First-principles data

Q: What does SCAN give for Si2 Ti1 V2 (#127) (remark: doubtful: it includes the strain energy of another functional's geometry)?
A: The formation energy is -0.63 eV/atom.

Q: What does MS1 give for Pb4O2F2IBr (Cmm2)?
A: The formation energy is -1.43 eV/atom.